Simulation summary

compound	symmetry	system	functional	remark	result
tetragonal MnAgZn	P4/nmm	(110) surface, 7.9 Å film	optPBE-vdW	-	DOS near EF (about ±0.2 eV) 0.813 states/eV per atom
monoclinic Bi4Al3GaO12	P2	-	DFT (r2SCAN)	-	average distance between Ga and its 4 nearest neighbours 1.855 Å; average distance between Al and its 4 nearest neighbours 1.781 Å
TiVO4	Pmma	(100) surface, 7.6 Å film	HISS	doubtful	theoretical bandgap 0.9 eV
Zr4VN4	I4/m	(110) surface, 9.8 Å film	DFT (r2SCAN)	-	surface formation energy 2.7 J m⁻²